Task: estimate the DFT-HSE06 result for the Cr<sub>Si</sub> defect in 4H-SiC (4H polytype, charge -1, spin 3/2, on the quasi-cubic site of Si, about Cs symmetry, nucleus: Cr with 4 C at 2.00 to 2.03 Å, part of the defect and with the most spin) (remark: not checked against measurements).
Answer: ⁵³Cr quadrupolar coupling constant C<sub>Q</sub> 31.5 MHz and η 0.57

Task: estimate the r2SCAN on HSE06 geometries result for Cr on Si's site in α-quartz SiO2 in P3221 (charge -2, spin 2, about C2 symmetry, nucleus: Cr with 4 O at 1.97 to 1.98 Å, part of the defect and with the most spin) (remark: not checked against measurements).
Answer: ⁵³Cr quadrupolar coupling constant C<sub>Q</sub> 7.02 MHz

Task: estimate the DD-PBE0 on HSE06 geometries result for the Cr<sub>Zn</sub> defect in wurtzite ZnO (charge +2, spin 1, about C3v symmetry, nucleus: Cr with 4 O at 1.78 to 1.79 Å, part of the defect and with the most spin) (remark: not checked against measurements).
Answer: ⁵³Cr quadrupolar coupling constant C<sub>Q</sub> -0.32 MHz

Task: estimate the DD-PBE0 on HSE06 geometries result for the Cr<sub>Hf</sub> defect in monoclinic HfO<sub>2</sub> in P2<sub>1</sub>/c (charge -2, spin 2, about C1 symmetry, nucleus: Cr with 4 O at 1.98 to 2.13 Å, part of the defect and with the most spin) (remark: not checked against measurements).
Answer: ⁵³Cr quadrupolar coupling constant C<sub>Q</sub> -11.3 MHz

Task: estimate the DD-PBE0 on HSE06 geometries result for C on Si's site next to interstitial Cr in diamond cubic Si in Fd-3m (charge 0, spin 2, about Cs symmetry, nucleus: Cr with 1 C at 2.08 Å and 8 Si at 2.39 to 2.95 Å, part of the defect and with the most spin) (remark: not checked against measurements).
Answer: ⁵³Cr quadrupolar coupling constant C<sub>Q</sub> -11.2 MHz

Q: What does DD-PBE0 on HSE06 geometries give for the Cr<sub>Ga</sub> defect in ZnGaInO<sub>4</sub> in P2/m (Ga and Zn ordered in rows, charge +1, spin 1, about Cs symmetry, nucleus: Cr with 5 O at 1.75 to 2.09 Å, part of the defect and with the most spin) (remark: not checked against measurements)?
A: The ⁵³Cr quadrupolar coupling constant C<sub>Q</sub> is 31.5 MHz.

Q: What does DD-PBE0 on HSE06 geometries give for Cr on Ga's site in beta-Ga2O3 in C2/m (charge 0, spin 3/2, on the Ga site with 6 O at a mean 2.00 Å, about Cs symmetry, nucleus: Cr with 6 O at 1.96 to 2.04 Å, part of the defect and with the most spin) (remark: not checked against measurements; the sign means little, as η is near 1)?
A: The ⁵³Cr quadrupolar coupling constant C<sub>Q</sub> is 4.54 MHz.

Q: What does r2SCAN on HSE06 geometries give for the Cr<sub>Ga</sub> defect in hexagonal GaN (charge +1, spin 1, about C3v symmetry, nucleus: Cr with 4 N at 1.87 to 1.88 Å, part of the defect and with the most spin) (remark: not checked against measurements)?
A: The ⁵³Cr quadrupolar coupling constant C<sub>Q</sub> is -1.21 MHz.